HfTiZr2O8 in Fmm2, H substituting for O (4-fold site), 1 in 16 by r2SCAN => net spin magnetisation per cell 1 Bohr magnetons
rhombohedral Al2AsP in R3m, neutral H at an interstitial site, 28-atom supercell by PBE (remark: doubtful: the moment doesn't fit the electron count, so bands are partly filled on this k-mesh) => net spin magnetisation per cell 0.720 Bohr magnetons, maximum spin magnetic moment on a single atom 0.227 Bohr magnetons
zinc blende AlAs in F-43m, neutral Al vacancy, 54-atom supercell by PBEsol (remark: doubtful: the moment doesn't fit the electron count, so bands are partly filled on this k-mesh) => net spin magnetisation per cell 1.25 Bohr magnetons, maximum spin magnetic moment on a single atom 0.213 Bohr magnetons
monoclinic cesium gold copper oxide (Cs2AuCuO2) in C2/m, Zn incorporated on the Cu sublattice, 1 in every 6 substituted by HSE06 (remark: doubtful) => net spin magnetisation per cell 1 Bohr magnetons